Computed values

Calculations on TiBr2I (space group Ama2) with rVV10 yield a density of states within about 0.4 eV of the Fermi level of 1.031 states/eV per atom and a largest spin moment on one atom of 0.143 μB.
With OFR2, we obtain for a lead-for-aluminum substitution (14-fold site) in intermetallic CaCu<sub>4</sub>Al<sub>8</sub> (space group #12) (1-in-16 replacement) a density of states within about 0.4 eV of the Fermi level of 0.254 states/eV per atom.
With r²SCAN, we obtain for a zinc-for-cobalt substitution in intermetallic CoPtNi<sub>2</sub>Al<sub>2</sub> (space group #99) (1-in-4 replacement) a density of states within about 0.4 eV of the Fermi level of 0.617 states/eV per atom, a spin polarisation near the Fermi level of -15.65 %, a net spin moment of the cell of 4.232 μB and a largest spin moment on one atom of 1.604 μB.
With HSE06, we obtain for a neutral magnesium vacancy in intermetallic Mg<sub>2</sub>La<sub>3</sub>Al<sub>7</sub> (space group #166) (supercell of 48 atoms) a density of states within about 0.4 eV of the Fermi level of 0.315 states/eV per atom.
Calculations on intermetallic MoAl<sub>5</sub> (space group #182) with LDA yield a density of states within about 0.4 eV of the Fermi level of 0.196 states/eV per atom.
With optPBE-vdW, we obtain for plutonium osmium boride (PuOsB<sub>4</sub>) (space group #65) (remark: not the ground state) a density of states within about 0.4 eV of the Fermi level of 0.818 states/eV per atom, a spin polarisation near the Fermi level of 69.85 % and a largest spin moment on one atom of 4.539 μB.
With TM, we obtain for tin monosulfide (space group #38) a density of states within about 0.4 eV of the Fermi level of 0.063 states/eV per atom.
With TASK, we obtain for a zinc-for-nickel substitution in intermetallic RhPdNiAl (space group #216) (1-in-8 replacement) a density of states within about 0.4 eV of the Fermi level of 0.740 states/eV per atom, a spin polarisation near the Fermi level of -68.91 % and a largest spin moment on one atom of 0.822 μB.